Q: What does r²SCAN with HSE06 band edges give for zinc telluride (110) contacted by MgIr2 (remark: this method failed its lab check)?
A: The electron barrier is 0.88 eV and the hole barrier is 1.07 eV.

Task: estimate the r²SCAN+rVV10 with HSE06 band edges result for arsenic pentoxide (101) on top of silver aluminum sulfide (110).
Answer: valence offset (film less substrate) -2.64 eV and conduction offset (film less substrate) -2.04 eV